Simulation summary

## TaSi$_{5}$C$_{6}$ (space group #156), ε$_{biax}$ = +1% in the (0001) plane
GFN1-xTB (tight binding) results
density of states N(E) averaged over approximately E$_{F}$ ± 0.4 eV: 0.222 states/eV per atom
energy difference ΔE with respect to the unstrained lattice: 3.089 meV atom⁻¹
mean biaxial stress (tension positive): 4.210 GPa

## HfZr3Ti2N6 (space group P-3m1), +1% uniaxial strain along [11-20]
GGA-PBE results
density of states N(E) averaged over approximately E$_{F}$ ± 0.4 eV: 0.341 states/eV per atom